Q: What does r²SCAN-D4/SMD//B3LYP-D4 give for the hydrolytic cleavage in water of the silicon–fluorine bond on a halogen-etched silicon surface modeled as a Si(SiH3)3–F cluster (in neat water with 4 additional explicit waters, associative route) (remark: this method missed its lab check; in ωB97M-V/SMD it lies below a neighboring minimum, so is no barrier from that side)?
A: The relative Gibbs energy of TS2 (hydrogen transfer, 25 °C, separated reactants as zero) is 58.1 kJ/mol and the G_rel of TS3 (breaking Si···F bond, 3 H transfers, zero at separated reactants, 25 °C) is 64.3 kJ/mol.

Task: estimate the r²SCAN+rVV10 result for silver on the nitrogen site in freestanding monolayer h-BN (remark: a lower bound, as the guest's own compounds aren't counted; not checked against measurements).
Answer: formation energy in charge state 0, B-rich conditions, with Ag in equilibrium with fcc Ag 6.26 eV and formation energy in charge state 0, N-rich conditions, with Ag in equilibrium with fcc Ag 8.95 eV

Q: What does r²SCAN give for a Be atom occupying a N lattice site in tungsten nitride WN (Pm-3m, cubic) (chemical potentials bounded by the elemental phases or spontaneous vacancy formation, competing compounds not considered) (remark: not checked against measurements)?
A: The solution energy of Be under W-rich conditions, relative to bulk Be is 1.01 eV and the solution energy of Be under N-rich conditions, relative to bulk Be is 1.96 eV.

Task: estimate the r²SCAN result for a Zn atom (bonded to 4 O; to 5 O without the defect; 3.17 Å from the defect) at an O vacancy (charge +2; the missing O was bonded to 3 In; nearest metals In at 2.3 Å, In at 2.4 Å, In at 2.5 Å, Zn at 3.2 Å and In at 3.4 Å) in amorphous In-Ga-Zn oxide (In:Ga:Zn = 2:1:2) (remark: not checked against measurements; a learned potential made the glass; includes a lasting rearrangement of the glass; without the cell's charged background, about 0.2 eV higher per unit of positive charge; with the core hole its sign may differ).
Answer: Zn 1s binding energy shift in the initial-state approximation, relative to the Zn mean in the pristine film 0.03 eV and initial-state chemical shift of the Zn 1s XPS binding energy from the same atom's defect-free value 0.29 eV

Task: estimate the r²SCAN ΔSCF on r²SCAN+rVV10 geometries result for a surface O atom (bonded to 2 Hf, and to Si of the adsorbate; level with the adsorbate-free surface's top heavy atom) beside intact adsorbed Si2H6 on bare m-HfO2(-111) surface (surface concentration Γ = 0.76 nm⁻²) (remark: its lab check passed, but had no case like this; at best metastable, as a reacted form is lower).
Answer: O 1s binding energy (referenced to the vacuum level of the adsorbate-free surface, calibrated to one measured line) 535.40 eV, O 1s binding energy shift relative to the substrate peak -0.08 eV, initial-state contribution to the substrate-referenced oxygen 1s binding-energy shift -0.49 eV and final-state contribution to the O 1s core-level shift relative to the substrate peak 0.41 eV

Q: What does optB88-vdW//rev-vdW-DF2 give for CH3CHOH on the Ru(0001) surface at a p-cymene precoverage of 0.6 molecules nm⁻² (1.59 nm² cell, cymene: p-cymene) (remark: the same calculation in rev-vdW-DF2 missed its lab check on clean surfaces; the clean surface's cell may differ in width)?
A: The E_ads − E_ads(clean surface), positive if weaker is 0.03 eV.

Task: estimate the rev-vdW-DF2 result for the reaction Al(CH3CH(CH2)CH3)(iPr-amd)* → Al(iPr-amd)* + CH3CH(CH2)CH3* on Al-terminated NiAl(100) (iPr-amd: N,N'-diisopropylacetamidinate).
Answer: Al-C separation at the saddle point for the dissociating bond 2.43 angstrom, magnitude of the TS imaginary frequency with the slab atoms held fixed 506 1/cm and ZPE correction to the forward barrier -0.07 eV

Task: estimate the HSE result for an Au atom occupying an In lattice site in bixbyite In2O3 (charge +1, spin 1/2, on the In site with 6 O at a mean 2.18 Å, about Ci symmetry, nucleus: In with 6 O at 2.12 to 2.27 Å, 3.35 Å from the atom with the most spin, mean of 2 alike) (remark: this charge is never the stable one; the isotropic part lacks core polarization).
Answer: isotropic part of the ¹¹⁵In hyperfine interaction -10.7 MHz and axial component of the ¹¹⁵In hyperfine tensor, (A∥ − a_iso)/2 0.10 MHz